Ta<sub>2</sub>PdS<sub>5</sub>Se, ultrathin sheet; RPBE (remark: doubtful); work function 5.32 eV
SnZrS<sub>2</sub>Se<sub>2</sub>, ultrathin sheet; GGA-PBE (remark: doubtful); work function 6.03 eV
Nb<sub>5</sub>S<sub>8</sub>, ultrathin sheet, biaxially strained in plane by +0.8%; GGA-PBE; work function 5.95 eV
ordered ReS₁.₅Se₀.₅, sheet; RPBE (remark: doubtful); work function 4.53 eV
ordered Sn<sub>0.5</sub>Ge<sub>0.5</sub>Bi<sub>2</sub>Se<sub>4</sub>, ultrathin sheet; PBEsol+D3(BJ) (remark: doubtful); work function 5.49 eV
zinc thioaluminate (ZnAl<sub>2</sub>S<sub>4</sub>), ultrathin sheet; GGA-PBEsol (remark: doubtful); work function 6.55 eV
HgSnTeSe, ultrathin sheet, uniaxially strained in-plane by -1.5%, normal to a shortest lattice vector; GGA-PBE (remark: doubtful); work function 4.56 eV
Cd4S2SeTe, sheet; GGA-PBEsol (remark: doubtful); work function 4.56 eV
HfSrTe<sub>6</sub>, ultrathin sheet, biaxially strained in plane by +2%; r²SCAN (remark: doubtful); work function 5.35 eV
ReMoS<sub>4</sub>, ultrathin sheet, biaxially strained in plane by -1.5%; r²SCAN+SOC; work function 4.56 eV
MoSnS<sub>2</sub>Se<sub>2</sub>, ultrathin sheet; r²SCAN; work function 5.69 eV
HfZrSn2Te8, sheet; HSEsol (remark: doubtful: this k-mesh is coarse for a metal); work function 5.45 eV
WSSe, ultrathin sheet; GGA-PBEsol (remark: doubtful); work function 4.83 eV
Re<sub>3</sub>S<sub>4</sub>Se<sub>2</sub>, ultrathin sheet; GGA-PBEsol (remark: doubtful); work function 4.13 eV
SnHfSe<sub>2</sub>Te<sub>2</sub>, ultrathin sheet, uniaxially strained in-plane by +2%, normal to a shortest lattice vector; GGA-PBEsol (remark: doubtful); work function 5.56 eV
NbS2, sheet; GGA-PBE; work function 6.22 eV
ordered TiS<sub>0.5</sub>Se<sub>1.5</sub>, ultrathin sheet; GGA-PBEsol (remark: doubtful); work function 5.37 eV
ReWS<sub>4</sub>, ultrathin sheet, uniaxially strained in-plane by +2%, normal to a shortest lattice vector; GGA-PBE; work function 4.39 eV
HfWTe<sub>4</sub>, ultrathin sheet, biaxially strained in plane by +1.5%; GGA-PBEsol; work function 5.16 eV
Nb<sub>3</sub>Se<sub>4</sub>, ultrathin sheet; WC; work function 5.21 eV
iron telluride (FeTe), ultrathin sheet, at the lattice parameters of FeSe; WC; work function 4.42 eV
ZrSeTe, ultrathin sheet, ε<sub>yy</sub> = +2%, other strain components zero, y in-plane and ⊥ shortest lattice vector; GGA-PBEsol; work function 4.97 eV
MoTaTe<sub>4</sub>, ultrathin sheet, biaxially strained in plane by +3%; GGA-PBE; work function 5.05 eV
TiSTe, ultrathin sheet, uniaxially strained in-plane by -1.5%, normal to a shortest lattice vector; revPBE; work function 4.96 eV